tetragonal CoNiSi4 [P4/mmm] (-1.6% uniaxial strain along [100]) was studied in PET-OMAD-S (machine-learned potential), where its atomic volume equals 13 Å³/atom.

Within PBE, cubic HfTa3C4 [Pm-3m] (+1% biaxial strain in the (111) plane) is found to have a unit cell dimension a of 4.533 Å, a mass density of 13.72 g/cm3, a mean nearest-neighbour distance of 2.267 Å, a distance from hafnium to the closest atom in its first coordination shell of 2.267 Å, a maximum distance from Hf to its first-shell neighbors of 2.267 Å and a perpendicular strain ε_⊥ along the (111) normal of -0.681 %.

Within r²SCAN+rVV10, monoclinic PbCdSe2 [Cm] is found to have an atomic volume of 27 Å³/atom.

tetragonal Ba2ZrTiO6 [P4/mmm] (at 4 GPa) was studied in MACE-MPA-0 (machine-learned potential), where its atomic volume equals 14 Å³/atom.